{"formula": "rhombohedral ordered PbSe0.5Te0.5", "sg": "R-3m, rhombohedral", "xc": "HSEsol", "remark": "doubtful: it includes the strain energy of another functional's geometry", "energy relative to the Imma order [meV/atom]": -13.87}